DFT results

Calculations on electrons in CaLaCuSe2S (Cmcm) with r2SCAN+SOC yield an absolute Seebeck coefficient S(T = 900 K) at doping level N = 1e+18 cm⁻³ of -616 uV/K, an absolute Seebeck coefficient S(T = 900 K) at doping level N = 1e+19 cm⁻³ of -418 uV/K, an absolute Seebeck coefficient S(T = 900 K) at doping level N = 1e+20 cm⁻³ of -226 uV/K and an absolute Seebeck coefficient S(T = 900 K) at doping level N = 1e+21 cm⁻³ of -72 uV/K.
With r2SCAN+SOC, we obtain for holes in GaVO4 (No. 63) an absolute Seebeck coefficient S(T = 900 K) at doping level N = 1e+18 cm⁻³ of 761 uV/K, an absolute Seebeck coefficient S(T = 900 K) at doping level N = 1e+19 cm⁻³ of 563 uV/K, an absolute Seebeck coefficient S(T = 900 K) at doping level N = 1e+20 cm⁻³ of 367 uV/K and an absolute Seebeck coefficient S(T = 900 K) at doping level N = 1e+21 cm⁻³ of 188 uV/K.
Calculations on holes in BaLa2ZnO5 (No. 140) with HSE06+SOC yield an absolute Seebeck coefficient S(T = 900 K) at doping level N = 1e+18 cm⁻³ of 740 uV/K, an absolute Seebeck coefficient S(T = 900 K) at doping level N = 1e+19 cm⁻³ of 542 uV/K, an absolute Seebeck coefficient S(T = 900 K) at doping level N = 1e+20 cm⁻³ of 348 uV/K and an absolute Seebeck coefficient S(T = 900 K) at doping level N = 1e+21 cm⁻³ of 171 uV/K.
With r2SCAN+SOC, we obtain for holes in Ca6AlN5 (P63/mcm) (remark: The undoped crystal's own electrons and holes change the coefficient by 10 μV/K or more up to 10¹⁹ per cm³ at 900 K, and the second set's often at heavier doping and lower temperature too. Those values, of which some even have their sign reversed, hang on the gap, and on giving electrons and holes the same relaxation time. r2SCAN usually makes a gap too narrow. HSE06 gives these bands a gap of 1.50 eV) an absolute Seebeck coefficient S(T = 900 K) at doping level N = 1e+18 cm⁻³ of -316 uV/K, an absolute Seebeck coefficient S(T = 900 K) at doping level N = 1e+19 cm⁻³ of 524 uV/K, an absolute Seebeck coefficient S(T = 900 K) at doping level N = 1e+20 cm⁻³ of 404 uV/K and an absolute Seebeck coefficient S(T = 900 K) at doping level N = 1e+21 cm⁻³ of 212 uV/K.
Calculations on electrons in Y2TiSnO7 (No. 74) with HSE06+SOC yield an absolute Seebeck coefficient S(T = 900 K) at doping level N = 1e+18 cm⁻³ of -758 uV/K, an absolute Seebeck coefficient S(T = 900 K) at doping level N = 1e+19 cm⁻³ of -560 uV/K, an absolute Seebeck coefficient S(T = 900 K) at doping level N = 1e+20 cm⁻³ of -365 uV/K and an absolute Seebeck coefficient S(T = 900 K) at doping level N = 1e+21 cm⁻³ of -188 uV/K.
With r2SCAN+SOC, we obtain for electrons in BaIn2As2 (No. 10) (remark: The undoped crystal's own electrons and holes change the coefficient by 10 μV/K or more up to 10¹⁸ per cm³ at 900 K, and the second set's often at heavier doping and lower temperature too. Those values hang on the gap, and on giving electrons and holes the same relaxation time. r2SCAN usually makes a gap too narrow. HSE06 gives these bands a gap of 0.67 eV) an absolute Seebeck coefficient S(T = 900 K) at doping level N = 1e+18 cm⁻³ of -261 uV/K, an absolute Seebeck coefficient S(T = 900 K) at doping level N = 1e+19 cm⁻³ of -243 uV/K and an absolute Seebeck coefficient S(T = 900 K) at doping level N = 1e+20 cm⁻³ of -136 uV/K.
With HSE06+SOC, we obtain for electrons in Na3Ir(NO2)6 (No. 166) (remark: The electrons are so heavy that they may hop rather than move in bands, which the calculation assumes) an absolute Seebeck coefficient S(T = 900 K) at doping level N = 1e+18 cm⁻³ of -820 uV/K, an absolute Seebeck coefficient S(T = 900 K) at doping level N = 1e+19 cm⁻³ of -622 uV/K, an absolute Seebeck coefficient S(T = 900 K) at doping level N = 1e+20 cm⁻³ of -423 uV/K and an absolute Seebeck coefficient S(T = 900 K) at doping level N = 1e+21 cm⁻³ of -221 uV/K.
Calculations on electrons in rock-salt SrTe (Fm-3m) with HSE06+SOC yield an absolute Seebeck coefficient S(T = 900 K) at doping level N = 1e+18 cm⁻³ of -621 uV/K, an absolute Seebeck coefficient S(T = 900 K) at doping level N = 1e+19 cm⁻³ of -423 uV/K, an absolute Seebeck coefficient S(T = 900 K) at doping level N = 1e+20 cm⁻³ of -231 uV/K and an absolute Seebeck coefficient S(T = 900 K) at doping level N = 1e+21 cm⁻³ of -79 uV/K.
Calculations on electrons in ZnTiTeO6 (No. 163) with HSE06+SOC yield an absolute Seebeck coefficient S(T = 900 K) at doping level N = 1e+18 cm⁻³ of -710 uV/K, an absolute Seebeck coefficient S(T = 900 K) at doping level N = 1e+19 cm⁻³ of -512 uV/K, an absolute Seebeck coefficient S(T = 900 K) at doping level N = 1e+20 cm⁻³ of -316 uV/K and an absolute Seebeck coefficient S(T = 900 K) at doping level N = 1e+21 cm⁻³ of -135 uV/K.
With r2SCAN+SOC, we obtain for electrons in Ag6SbAsS6 (No. 146) an absolute Seebeck coefficient S(T = 900 K) at doping level N = 1e+18 cm⁻³ of -661 uV/K, an absolute Seebeck coefficient S(T = 900 K) at doping level N = 1e+19 cm⁻³ of -466 uV/K, an absolute Seebeck coefficient S(T = 900 K) at doping level N = 1e+20 cm⁻³ of -274 uV/K and an absolute Seebeck coefficient S(T = 900 K) at doping level N = 1e+21 cm⁻³ of -110 uV/K.
Calculations on holes in Cu4HfS4 (I-42m) with HSE06+SOC yield an absolute Seebeck coefficient S(T = 900 K) at doping level N = 1e+18 cm⁻³ of 851 uV/K, an absolute Seebeck coefficient S(T = 900 K) at doping level N = 1e+19 cm⁻³ of 653 uV/K, an absolute Seebeck coefficient S(T = 900 K) at doping level N = 1e+20 cm⁻³ of 455 uV/K and an absolute Seebeck coefficient S(T = 900 K) at doping level N = 1e+21 cm⁻³ of 258 uV/K.
Calculations on holes in PbUO4 (No. 57) with r2SCAN+SOC yield an absolute Seebeck coefficient S(T = 900 K) at doping level N = 1e+18 cm⁻³ of 635 uV/K, an absolute Seebeck coefficient S(T = 900 K) at doping level N = 1e+19 cm⁻³ of 439 uV/K, an absolute Seebeck coefficient S(T = 900 K) at doping level N = 1e+20 cm⁻³ of 245 uV/K and an absolute Seebeck coefficient S(T = 900 K) at doping level N = 1e+21 cm⁻³ of 79 uV/K.
With r2SCAN+SOC, we obtain for electrons in double perovskite Cs2NaLaCl6 (remark: The electrons are so heavy that they may hop rather than move in bands, which the calculation assumes) an absolute Seebeck coefficient S(T = 900 K) at doping level N = 1e+18 cm⁻³ of -985 uV/K, an absolute Seebeck coefficient S(T = 900 K) at doping level N = 1e+19 cm⁻³ of -794 uV/K, an absolute Seebeck coefficient S(T = 900 K) at doping level N = 1e+20 cm⁻³ of -597 uV/K and an absolute Seebeck coefficient S(T = 900 K) at doping level N = 1e+21 cm⁻³ of -398 uV/K.
With r2SCAN+SOC, we obtain for holes in Ag2MgGeS4 (No. 31) an absolute Seebeck coefficient S(T = 900 K) at doping level N = 1e+18 cm⁻³ of 737 uV/K, an absolute Seebeck coefficient S(T = 900 K) at doping level N = 1e+19 cm⁻³ of 539 uV/K, an absolute Seebeck coefficient S(T = 900 K) at doping level N = 1e+20 cm⁻³ of 342 uV/K and an absolute Seebeck coefficient S(T = 900 K) at doping level N = 1e+21 cm⁻³ of 156 uV/K.
With HSE06+SOC, we obtain for electrons in CrGa4 (No. 229) an absolute Seebeck coefficient S(T = 900 K) at doping level N = 1e+18 cm⁻³ of 23 uV/K, an absolute Seebeck coefficient S(T = 900 K) at doping level N = 1e+19 cm⁻³ of 21 uV/K, an absolute Seebeck coefficient S(T = 900 K) at doping level N = 1e+20 cm⁻³ of 1 uV/K and an absolute Seebeck coefficient S(T = 900 K) at doping level N = 1e+21 cm⁻³ of -49 uV/K.
Calculations on electrons in K3AuGe4 (No. 59) with r2SCAN+SOC (remark: The undoped crystal's own electrons and holes change the coefficient by 10 μV/K or more up to 10¹⁹ per cm³ at 900 K, and the second set's often at heavier doping and lower temperature too. Those values hang on the gap, and on giving electrons and holes the same relaxation time. r2SCAN usually makes a gap too narrow. HSE06 gives these bands a gap of 1.13 eV) yield an absolute Seebeck coefficient S(T = 900 K) at doping level N = 1e+18 cm⁻³ of -225 uV/K, an absolute Seebeck coefficient S(T = 900 K) at doping level N = 1e+19 cm⁻³ of -456 uV/K, an absolute Seebeck coefficient S(T = 900 K) at doping level N = 1e+20 cm⁻³ of -274 uV/K and an absolute Seebeck coefficient S(T = 900 K) at doping level N = 1e+21 cm⁻³ of -98 uV/K.
Calculations on electrons in MoAlB MAB phase (Cmcm) with HSE06+SOC yield an absolute Seebeck coefficient S(T = 900 K) at doping level N = 1e+18 cm⁻³ of -18 uV/K, an absolute Seebeck coefficient S(T = 900 K) at doping level N = 1e+19 cm⁻³ of -18 uV/K, an absolute Seebeck coefficient S(T = 900 K) at doping level N = 1e+20 cm⁻³ of -18 uV/K and an absolute Seebeck coefficient S(T = 900 K) at doping level N = 1e+21 cm⁻³ of -19 uV/K.
With r2SCAN+SOC, we obtain for holes in LiAlCl4 (No. 14) (remark: The holes are so heavy that they may hop rather than move in bands, which the calculation assumes) an absolute Seebeck coefficient S(T = 900 K) at doping level N = 1e+18 cm⁻³ of 866 uV/K, an absolute Seebeck coefficient S(T = 900 K) at doping level N = 1e+19 cm⁻³ of 668 uV/K, an absolute Seebeck coefficient S(T = 900 K) at doping level N = 1e+20 cm⁻³ of 470 uV/K and an absolute Seebeck coefficient S(T = 900 K) at doping level N = 1e+21 cm⁻³ of 271 uV/K.
Calculations on holes in SrAu2SnSe4 (I222) with r2SCAN+SOC (remark: The undoped crystal's own electrons and holes change the coefficient by 10 μV/K or more up to 10¹⁸ per cm³ at 900 K, and the second set's often at heavier doping and lower temperature too. Those values hang on the gap, and on giving electrons and holes the same relaxation time. r2SCAN usually makes a gap too narrow. HSE06 gives these bands a gap of 1.28 eV) yield an absolute Seebeck coefficient S(T = 900 K) at doping level N = 1e+18 cm⁻³ of 503 uV/K, an absolute Seebeck coefficient S(T = 900 K) at doping level N = 1e+19 cm⁻³ of 391 uV/K, an absolute Seebeck coefficient S(T = 900 K) at doping level N = 1e+20 cm⁻³ of 200 uV/K and an absolute Seebeck coefficient S(T = 900 K) at doping level N = 1e+21 cm⁻³ of 51 uV/K.
With HSE06+SOC, we obtain for holes in SrLaCuTe2S (No. 63) an absolute Seebeck coefficient S(T = 900 K) at doping level N = 1e+18 cm⁻³ of 600 uV/K, an absolute Seebeck coefficient S(T = 900 K) at doping level N = 1e+19 cm⁻³ of 413 uV/K, an absolute Seebeck coefficient S(T = 900 K) at doping level N = 1e+20 cm⁻³ of 232 uV/K and an absolute Seebeck coefficient S(T = 900 K) at doping level N = 1e+21 cm⁻³ of 98 uV/K.
Calculations on holes in CH4CsN3 (Pnma) with HSE06+SOC yield an absolute Seebeck coefficient S(T = 900 K) at doping level N = 1e+18 cm⁻³ of 768 uV/K, an absolute Seebeck coefficient S(T = 900 K) at doping level N = 1e+19 cm⁻³ of 570 uV/K, an absolute Seebeck coefficient S(T = 900 K) at doping level N = 1e+20 cm⁻³ of 371 uV/K and an absolute Seebeck coefficient S(T = 900 K) at doping level N = 1e+21 cm⁻³ of 176 uV/K.
With HSE06+SOC, we obtain for electrons in 6R-CaSi2 (R-3m) an absolute Seebeck coefficient S(T = 900 K) at doping level N = 1e+18 cm⁻³ of -28 uV/K, an absolute Seebeck coefficient S(T = 900 K) at doping level N = 1e+19 cm⁻³ of -28 uV/K, an absolute Seebeck coefficient S(T = 900 K) at doping level N = 1e+20 cm⁻³ of -28 uV/K and an absolute Seebeck coefficient S(T = 900 K) at doping level N = 1e+21 cm⁻³ of -24 uV/K.
With HSE06+SOC, we obtain for electrons in CuMg14AlO16 (No. 123) an absolute Seebeck coefficient S(T = 900 K) at doping level N = 1e+18 cm⁻³ of -502 uV/K, an absolute Seebeck coefficient S(T = 900 K) at doping level N = 1e+19 cm⁻³ of -307 uV/K and an absolute Seebeck coefficient S(T = 900 K) at doping level N = 1e+20 cm⁻³ of -131 uV/K.
Calculations on holes in ordered Cd0.75Zn0.25O (No. 31) with r2SCAN+SOC (remark: The undoped crystal's own electrons and holes change the coefficient by 10 μV/K or more up to 10¹⁸ per cm³ at 300 K, up to 10¹⁹ at 600 K and up to 10²⁰ at 900 K, and the second set's often at heavier doping and lower temperature too. Those values, of which some even have their sign reversed, hang on the gap, and on giving electrons and holes the same relaxation time. r2SCAN usually makes a gap too narrow. HSE06 gives these bands a gap of 1.29 eV) yield an absolute Seebeck coefficient S(T = 900 K) at doping level N = 1e+18 cm⁻³ of -136 uV/K, an absolute Seebeck coefficient S(T = 900 K) at doping level N = 1e+19 cm⁻³ of -95 uV/K, an absolute Seebeck coefficient S(T = 900 K) at doping level N = 1e+20 cm⁻³ of 295 uV/K and an absolute Seebeck coefficient S(T = 900 K) at doping level N = 1e+21 cm⁻³ of 203 uV/K.
Calculations on electrons in CdIn2GeAs4 (No. 121) with HSE06+SOC yield an absolute Seebeck coefficient S(T = 900 K) at doping level N = 1e+18 cm⁻³ of -212 uV/K and an absolute Seebeck coefficient S(T = 900 K) at doping level N = 1e+19 cm⁻³ of -103 uV/K.
With r2SCAN+SOC, we obtain for electrons in Ag2HgSiTeSe3 (Cm) (remark: The undoped crystal's own electrons and holes change the coefficient by 10 μV/K or more up to 10¹⁸ per cm³ at 600 K and up to 10¹⁹ at 900 K, and the second set's often at heavier doping and lower temperature too. Those values hang on the gap, and on giving electrons and holes the same relaxation time. r2SCAN usually makes a gap too narrow. HSE06 gives these bands a gap of 0.81 eV) an absolute Seebeck coefficient S(T = 900 K) at doping level N = 1e+18 cm⁻³ of -142 uV/K, an absolute Seebeck coefficient S(T = 900 K) at doping level N = 1e+19 cm⁻³ of -182 uV/K and an absolute Seebeck coefficient S(T = 900 K) at doping level N = 1e+20 cm⁻³ of -134 uV/K.
Calculations on holes in Sr2CrN3 (No. 2) with HSE06+SOC yield an absolute Seebeck coefficient S(T = 900 K) at doping level N = 1e+18 cm⁻³ of 779 uV/K, an absolute Seebeck coefficient S(T = 900 K) at doping level N = 1e+19 cm⁻³ of 580 uV/K, an absolute Seebeck coefficient S(T = 900 K) at doping level N = 1e+20 cm⁻³ of 382 uV/K and an absolute Seebeck coefficient S(T = 900 K) at doping level N = 1e+21 cm⁻³ of 178 uV/K.
Calculations on holes in ordered CdTe0.25S0.75 (No. 160) with HSE06+SOC yield an absolute Seebeck coefficient S(T = 900 K) at doping level N = 1e+18 cm⁻³ of -47 uV/K, an absolute Seebeck coefficient S(T = 900 K) at doping level N = 1e+19 cm⁻³ of 244 uV/K and an absolute Seebeck coefficient S(T = 900 K) at doping level N = 1e+20 cm⁻³ of 126 uV/K.
Calculations on holes in Ruddlesden–Popper Na2La2Ti3O10 with r2SCAN+SOC yield an absolute Seebeck coefficient S(T = 900 K) at doping level N = 1e+18 cm⁻³ of 860 uV/K, an absolute Seebeck coefficient S(T = 900 K) at doping level N = 1e+19 cm⁻³ of 662 uV/K, an absolute Seebeck coefficient S(T = 900 K) at doping level N = 1e+20 cm⁻³ of 463 uV/K and an absolute Seebeck coefficient S(T = 900 K) at doping level N = 1e+21 cm⁻³ of 264 uV/K.
With HSE06+SOC, we obtain for electrons in La3RuI3 (No. 11) an absolute Seebeck coefficient S(T = 900 K) at doping level N = 1e+18 cm⁻³ of 48 uV/K, an absolute Seebeck coefficient S(T = 900 K) at doping level N = 1e+19 cm⁻³ of 45 uV/K, an absolute Seebeck coefficient S(T = 900 K) at doping level N = 1e+20 cm⁻³ of 8 uV/K and an absolute Seebeck coefficient S(T = 900 K) at doping level N = 1e+21 cm⁻³ of -72 uV/K.
Calculations on electrons in defect chalcopyrite HgAl2Se4 with HSE06+SOC yield an absolute Seebeck coefficient S(T = 900 K) at doping level N = 1e+18 cm⁻³ of -439 uV/K, an absolute Seebeck coefficient S(T = 900 K) at doping level N = 1e+19 cm⁻³ of -248 uV/K and an absolute Seebeck coefficient S(T = 900 K) at doping level N = 1e+20 cm⁻³ of -106 uV/K.
With HSE06+SOC, we obtain for holes in Sc2(CN2)3 (No. 12) an absolute Seebeck coefficient S(T = 900 K) at doping level N = 1e+18 cm⁻³ of 717 uV/K, an absolute Seebeck coefficient S(T = 900 K) at doping level N = 1e+19 cm⁻³ of 519 uV/K, an absolute Seebeck coefficient S(T = 900 K) at doping level N = 1e+20 cm⁻³ of 322 uV/K and an absolute Seebeck coefficient S(T = 900 K) at doping level N = 1e+21 cm⁻³ of 141 uV/K.